Calculated properties

- rocksalt LaP, +1.5% uniaxial strain along [001], other dimensions held: r2SCAN E(ε) − E(0) 3.092 meV atom⁻¹, uniaxial stress (tension positive) 2.301 GPa
- BaHgO2 (space group R-3m), -0.5% biaxial strain in the (0001) plane: r2SCAN E(ε) − E(0) 0.375 meV atom⁻¹, avg. in-plane stress (+ = tension) -0.330 GPa
- fluorite-type SrCl2, +3% biaxial strain in the (001) plane: LAK E(ε) − E(0) 12.32 meV atom⁻¹, avg. in-plane stress (+ = tension) 2.398 GPa
- MgCdS2 (space group P-4m2), +3% biaxial strain in the (001) plane, other dimensions held: PBEsol+D3 E(ε) − E(0) 16.54 meV atom⁻¹, avg. in-plane stress (+ = tension) 3.670 GPa
- fcc Ca, +4.5% shear strain between [001] and [110]: PET-OMat-S (machine-learned potential) E(ε) − E(0) 3.700 meV atom⁻¹, shearing stress 0.628 GPa
- orthorhombic B2 N1 P1 (space group No. 38), -3% uniaxial strain along [100]: GFN1-xTB (tight binding) E(ε) − E(0) 13.51 meV atom⁻¹, uniaxial stress (tension positive) -13.90 GPa
- AuCu3-type ScGa3, -0.75% biaxial strain in the (111) plane: PET-OMAD-S (machine-learned potential) E(ε) − E(0) 0.772 meV atom⁻¹, avg. in-plane stress (+ = tension) -1.000 GPa
- gamma-TiAl (space group No. 123), +3% biaxial strain in the (001) plane, other dimensions held: optB88-vdW (remark: doubtful) E(ε) − E(0) 21.52 meV atom⁻¹